{"compound": "Mg2CdGeO4", "space_group": "Cm", "method": "r2SCAN meta-GGA", "mean Cd-site bond distance (CN = 5) [angstrom]": 2.231}
{"compound": "C5H13Cl3N2Cd", "space_group": "P21", "method": "HSE06+D3", "mean Cd-site bond distance (CN = 5) [angstrom]": 2.473}
{"compound": "CdHfSiO5", "space_group": "C2/c", "method": "HSE06 hybrid DFT", "mean Cd-site bond distance (CN = 5) [angstrom]": 2.426}
{"compound": "In2CdTe2", "space_group": "P21/m", "method": "DFT (PBEsol)", "mean Cd-site bond distance (CN = 5) [angstrom]": 2.907}